DFT results

With DFT (LDA), we obtain for Cd substituting for In (site 4 of 5) in In5GaP2Sb4 [Pmm2] (1 in 10) (remark: doubtful) a net spin moment of the cell of 0.000 μB and a largest spin moment on one atom of 0.000 μB.

Calculations on Co_{Zn} in ZnCu2GeTe4 [I-42m, no. 121] (1 in every 4 substituted) with DFT-PBEsol (remark: doubtful: the moment doesn't fit the electron count, so bands are partly filled on this k-mesh) yield a net spin moment of the cell of 1.769 μB and a largest spin moment on one atom of 1.120 μB.

With GAM, we obtain for Y7AuO12 (yttrium gold oxide) [C2/c, no. 15] (distant dopant pair) a net spin moment of the cell of 4 μB and a largest spin moment on one atom of 0.778 μB.

With DFT-HSE06, we obtain for Nb substituting for Co in CsCl-type CoSi [Pm-3m] (12.5% Nb) (remark: doubtful) a net spin moment of the cell of 5.108 μB and a largest spin moment on one atom of 1.157 μB.

Calculations on a neutral Cl interstitial in CsCdVCl6 [P312] (27-atom cell) with DFT-PBEsol yield a net spin moment of the cell of 5 μB and a largest spin moment on one atom of 1.564 μB.

With DFT-r2SCAN, we obtain for Cd_{Cr} in Na2ScCrSe4 (sodium scandium chromium selenide) [P2/m, no. 10] (1 in every 4 substituted) (remark: doubtful: the moment doesn't fit the electron count, so bands are partly filled on this k-mesh) a net spin moment of the cell of 8.444 μB and a largest spin moment on one atom of 3.082 μB.

Calculations on Fe substituting for Ag in hcp Ag [P63/mmc] (1 in 36) with DFT-r2SCAN (remark: doubtful) yield a net spin moment of the cell of 3.542 μB.

With r2SCAN+D3(BJ), we obtain for neutral Se_{Ga} (site 4 of 4) in ordered GaTe0.5Se0.5 [P-1, no. 2] (32-atom host supercell) a net spin moment of the cell of 1 μB and a largest spin moment on one atom of 0.360 μB.

With r2SCAN+rVV10, we obtain for N_{O} (site 2 of 3) in kagome-staircase nickel orthovanadate (1 in every 16 substituted) a net spin moment of the cell of 11 μB and a largest spin moment on one atom of 1.626 μB.

With DFT-r2SCAN, we obtain for Nb_{Hf} in MgSc2HfO6 (magnesium scandium hafnium oxide) [R3, no. 146] (1 in every 4 substituted) a net spin moment of the cell of 0.999 μB.

Calculations on Hf_{Sr} in BaSr2O (barium strontium oxide) [Fd-3m, no. 227] (1 in every 16 substituted) with r2SCAN+rVV10 (remark: doubtful: the moment doesn't fit the electron count, so bands are partly filled on this k-mesh) yield a net spin moment of the cell of 0.909 μB and a largest spin moment on one atom of 0.662 μB.

Calculations on neutral V_{Li} (site 1 of 2) in Li3UO4 (lithium uranium oxide) [I4/mmm, no. 139] (40-atom host supercell) with DFT-PBEsol yield a net spin moment of the cell of 4 μB and a largest spin moment on one atom of 0.690 μB.

With DFT-HSE06, we obtain for neutral V_{Te} (site 2 of 2) in ordered Ba0.5Sr0.5Te [R3m, no. 160] (28-atom host supercell) (remark: doubtful) a net spin moment of the cell of 0.000 μB.

With r2SCAN+rVV10, we obtain for neutral H_{i} in Rb2LiCoCl6 (rubidium lithium cobalt chloride) [P-3m1, no. 164] (30-atom host supercell) a net spin moment of the cell of 11 μB and a largest spin moment on one atom of 2.890 μB.

Calculations on vanadium on the Sn site in strontium orthostannate [P42/ncm, no. 138] (1 in every 4 substituted) with PBEsol+SOC yield a net spin moment of the cell of 1.001 μB, a largest spin moment on one atom of 0.931 μB and a largest orbital moment on one atom, in size of 0.055 μB.

With DFT-r2SCAN, we obtain for Te substituting for Cl in trigonal Na3InCl6 [P-31c] (1 in 24) a net spin moment of the cell of 1 μB and a largest spin moment on one atom of 0.566 μB.